Computed values

DFT-r2SCAN predicts that InGa5As3Bi3 in P3m1 (remark: doubtful: it includes the strain energy of another functional's geometry) has an E_f of -0.16 eV/atom.

PET-OMat-S (machine-learned potential) gives Sc3RuC4 in Immm an E_f of -0.51 eV/atom.

DFT-PBE gives Ga4AlP5 in I-4 an E_f of -0.46 eV/atom.

PET-OMAD-S (machine-learned potential) predicts that Sn4SSe3 in Pmmm has an E_f of -0.44 eV/atom.

DFT-PBE predicts that In3ScO6 in R-3 (R-3 order with 12% unlike pairs) has an E_f of -2.04 eV/atom.

DFT-PBEsol gives CdZnO2 in R3m an E_f of -1.20 eV/atom.

DFT-PBE predicts that HfTa3O8 in P4/mmm has an E_f of -2.53 eV/atom.

PET-MAD-S 1.6 (machine-learned potential) gives alpha-NaS in P-62m an E_f of -1.03 eV/atom. As measured, it has a formation enthalpy of -94.9 kcal/mol for Na2S2 (298 K).